Computed values

Sn₂InAg₅ (Pmm2), at a pressure of 4 GPa | PBE | electronic density of states near the Fermi level (within about 0.2 eV) 0.274 states/eV per atom
C₃Si₇ (R3m) | LDA | electronic density of states near the Fermi level (within about 0.2 eV) 0.173 states/eV per atom
ZrGeSb (P4/nmm) | PBEsol | cell volume per atom 20.5 A^3/atom
Al2PAs (R3m), -3% biaxial strain in the (0001) plane | PBE | lattice strain Δd/d0 of the (0001) planes 1.563 %
Ag₄Rh (I4/m) | SevenNet-0 (machine-learned potential) | Voigt–Reuss–Hill shear modulus 21.82 GPa | Young's modulus E in the Hill approximation 61.15 GPa | single-crystal elastic constant C11 129.3 GPa | single-crystal elastic constant C12 86.24 GPa | single-crystal elastic constant C13 95.66 GPa | single-crystal elastic constant C33 114.1 GPa
GeC₃Si₆ (Cm), (001) plane strained biaxially by +2% | GFN1-xTB (tight binding) | cell volume per atom 15.8 A^3/atom
1T-TiSSe (P3m1) | r²SCAN | D(EF) 0.112 states/eV per atom
Zr₂HfY (P3m1) | PBE | cell volume per atom 24.9 A^3/atom
CuO, 2D form, lattice parameters set to SnO values | PBEsol | lowest optical phonon frequency at Γ (imaginary shown as negative) 118.2 cm⁻¹
PdCo₂Fe (P6̄m2) | PBEsol | crystallographic density Dx 9.835 g/cm³ | average nearest-neighbor distance ⟨dNN⟩ 2.487 Å | unit-cell parameter a 2.578 Å | cell length c 8.220 Å | average distance from the Pd site to its 12 nearest neighbors 2.599 Å
B2 AlSc (Pm3̄m) | MACE-MPA-0 (machine-learned potential) | cell volume per atom 19.6 A^3/atom
MoNbTaP₃ (R3) | AM05 (remark: doubtful: it includes the strain energy of another functional's geometry) | E_form -0.95 eV atom⁻¹
TiZrBa₂O₆ (Amm2), (001) plane strained biaxially by +3% | PBEsol | effective mass of electrons 1.40 mₑ
Al₂Ta₅C₃ (R3̄m) | PBE | crystallographic density Dx 11.94 g/cm³ | average nearest-neighbor distance ⟨dNN⟩ 2.327 Å | unit-cell parameter a 3.100 Å | cell length c 49.87 Å | Ta-site bond distance averaged over the first neighbor shell 2.199 Å
In₂NP (P3m1) | PET-OMat-S (machine-learned potential) | cell volume per atom 21.0 A^3/atom
PbGe₃ (C2/m) | PET-OMat-S (machine-learned potential) | lowest optical phonon frequency at Γ (imaginary shown as negative) 24.33 cm⁻¹